{"compound": "Ru(C2H5)Cp(CO)2 adsorbed on Ru(10-15)", "method": "detailed balance with unit sticking on RPBE//rev-vdW-DF2", "remark": "the same calculation in rev-vdW-DF2 missed its lab check on binding energies", "desorption rate constant at 200 °C, log10(k/s⁻¹)": 11.6, "desorption rate constant at 300 °C, log10(k/s⁻¹)": 13.0, "desorption rate constant at 400 °C, log10(k/s⁻¹)": 14.0}